{"formula": "WB₄", "sg": "P6₃/mmc", "xc": "DFT (r2SCAN)", "theoretical density [g cm⁻³]": 9.13, "atomization energy per atom [eV per atom]": 6.79, "Fermi-level density of states [per eV per atom]": 0.089}
{"formula": "HfBi₂", "sg": "I4/mmm", "xc": "r²SCAN+rVV10", "theoretical density [g cm⁻³]": 11.75, "atomization energy per atom [eV per atom]": 4.06, "Fermi-level density of states [per eV per atom]": 0.487}
{"formula": "AcSCl", "sg": "F4̄3m", "xc": "DFT (r2SCAN)", "theoretical density [g cm⁻³]": 5.56, "formation energy with respect to competing phases [meV per atom]": 26, "atomization energy per atom [eV per atom]": 5.27}
{"formula": "Mo6Os7Pt2N3", "sg": "Cm", "xc": "DFT (r2SCAN)", "theoretical density [g cm⁻³]": 16.53, "formation energy with respect to competing phases [meV per atom]": 61, "atomization energy per atom [eV per atom]": 6.69, "Fermi-level density of states [per eV per atom]": 0.45}
{"formula": "ordered Ac₂Te₀.₅Se₀.₅S₂", "sg": "P3̄m1", "xc": "r²SCAN+rVV10", "theoretical density [g cm⁻³]": 6.49, "formation energy with respect to competing phases [meV per atom]": 12, "atomization energy per atom [eV per atom]": 5.72}
{"formula": "BeHfTe", "sg": "P6₃/mmc", "xc": "r²SCAN+rVV10", "theoretical density [g cm⁻³]": 8.34, "atomization energy per atom [eV per atom]": 4.85, "Fermi-level density of states [per eV per atom]": 0.353}
{"formula": "BaCaF4", "sg": "I41/amd", "xc": "r²SCAN+U", "theoretical density [g cm⁻³]": 4.26, "formation energy with respect to competing phases [meV per atom]": 55}
{"formula": "TiV₄O₁₂", "sg": "P2₁3", "xc": "r²SCAN+U", "theoretical density [g cm⁻³]": 2.75, "formation energy with respect to competing phases [meV per atom]": 41}
{"formula": "PdIn3", "sg": "Cmcm", "xc": "DFT (r2SCAN)", "theoretical density [g cm⁻³]": 8.63, "formation energy with respect to competing phases [meV per atom]": 47, "atomization energy per atom [eV per atom]": 3.16, "Fermi-level density of states [per eV per atom]": 0.29}
{"formula": "Cs₃RbLi₃Te₃", "sg": "P4/nmm", "xc": "r²SCAN+rVV10", "theoretical density [g cm⁻³]": 3.70, "formation energy with respect to competing phases [meV per atom]": 27, "atomization energy per atom [eV per atom]": 2.67, "Fermi-level density of states [per eV per atom]": 0.12}
{"formula": "YPd₅Ag₂Hg₂", "sg": "Cmmm", "xc": "DFT (r2SCAN)", "theoretical density [g cm⁻³]": 11.75, "atomization energy per atom [eV per atom]": 3.53, "Fermi-level density of states [per eV per atom]": 0.299}
{"formula": "AgIn27As27I", "sg": "R3", "xc": "HSEsol", "theoretical density [g cm⁻³]": 5.76, "formation energy with respect to competing phases [meV per atom]": 50}
{"formula": "RhSnCl₅", "sg": "P2₁2₁2₁", "xc": "DFT (r2SCAN)", "theoretical density [g cm⁻³]": 3.00, "formation energy with respect to competing phases [meV per atom]": -2, "atomization energy per atom [eV per atom]": 3.17}
{"formula": "Ta6Nb3Hg3N4", "sg": "P-31m", "xc": "DFT-PBEsol", "theoretical density [g cm⁻³]": 14.21, "formation energy with respect to competing phases [meV per atom]": 40, "Fermi-level density of states [per eV per atom]": 0.39}
{"formula": "Y4AlO6(AsO4)", "sg": "Cc", "xc": "DFT (r2SCAN)", "theoretical density [g cm⁻³]": 4.57, "formation energy with respect to competing phases [meV per atom]": 57, "atomization energy per atom [eV per atom]": 6.48}
{"formula": "ordered TaCoGe₀.₅Si₀.₅", "sg": "P4̄m2", "xc": "DFT (r2SCAN)", "theoretical density [g cm⁻³]": 10.82, "formation energy with respect to competing phases [meV per atom]": 32, "atomization energy per atom [eV per atom]": 6.20}
{"formula": "WO₂Cl₂", "sg": "Cc", "expt.": "WO2Cl2 (orthorhombic): density 4.67 g/cm³ (298 K)", "xc": "r²SCAN+D4", "theoretical density [g cm⁻³]": 4.56, "formation energy with respect to competing phases [meV per atom]": -23}
{"formula": "Cu₃Pd₁₂SnS₇", "sg": "R3m", "xc": "r²SCANh", "theoretical density [g cm⁻³]": 8.35, "formation energy with respect to competing phases [meV per atom]": 98}
{"formula": "Ca₄SiTe₂", "sg": "I4̄2d", "xc": "r²SCAN+rVV10", "theoretical density [g cm⁻³]": 3.66, "formation energy with respect to competing phases [meV per atom]": 53, "atomization energy per atom [eV per atom]": 3.95}
{"formula": "GeTeO₅", "sg": "P2₁/c", "xc": "DFT (r2SCAN)", "theoretical density [g cm⁻³]": 6.39, "formation energy with respect to competing phases [meV per atom]": 109, "atomization energy per atom [eV per atom]": 4.11}
{"formula": "Ca3ZnO4", "sg": "P2/m", "xc": "DFT (r2SCAN)", "theoretical density [g cm⁻³]": 3.85, "formation energy with respect to competing phases [meV per atom]": 60, "atomization energy per atom [eV per atom]": 5.15}
{"formula": "Ba₄Cu₅Ag", "sg": "R3m", "xc": "DFT (r2SCAN)", "theoretical density [g cm⁻³]": 5.38, "formation energy with respect to competing phases [meV per atom]": 41, "atomization energy per atom [eV per atom]": 3.09, "Fermi-level density of states [per eV per atom]": 0.54}
{"formula": "ordered SrHf₀.₅Ti₀.₅O₃", "sg": "P2₁/c", "xc": "r²SCAN+U", "theoretical density [g cm⁻³]": 6.45, "formation energy with respect to competing phases [meV per atom]": 10}
{"formula": "NaAgAl2O4", "sg": "Pc", "xc": "r²SCAN+rVV10", "theoretical density [g cm⁻³]": 4.16, "formation energy with respect to competing phases [meV per atom]": 56, "atomization energy per atom [eV per atom]": 5.38}